DFT results

HSE06-D3(BJ)//r²SCAN+rVV10 gives the etch step (*O)3Si(CH3) + HF(g) + HF(g) → (*O)3SiF + CH4(g) + HF(g) (HF replacing CH3, with a second HF as the proton's relay) on a-SiO2 with 4.1 Si-CH3 groups/nm² (surface Si with pre-reaction bonds to O of 1.61, 1.64 and 1.66 Å and to C of 1.84 Å, of which the 1.84 Å one breaks, lateral cell area 1.45 nm²) (remark: not checked against measurements; may include the release of crowding strain; one patch of a glass that a learned potential made; one site of one small amorphous model) a net energy change from isolated reactants to isolated products of -1.55 eV, a reaction energy from separated reactants to adsorbed products of -2.06 eV and a combined desorption energy of the two volatile products of 0.51 eV.